Calculations on orthorhombic Au6SnGe [Pmm2] with DFT (PBEsol) yield a density of states within about 0.2 eV of the Fermi energy of 0.281 states/eV per atom. With DFT (PBEsol), we obtain for Pb2GeSn [P-6m2] a density of states within about 0.2 eV of the Fermi energy of 0.489 states/eV per atom. With LDA (VWN), we obtain for hexagonal AgIn [P-6m2] (+2% biaxial strain parallel to (11-20)) a density of states within about 0.2 eV of the Fermi energy of 0.280 states/eV per atom and an average Fermi velocity of 11.79 10⁵ m/s. With revTPSS, we obtain for B2 IrAl [Pm-3m] (remark: doubtful) a density of states within about 0.2 eV of the Fermi energy of 0.250 states/eV per atom and an average Fermi velocity of 4.783 10⁵ m/s.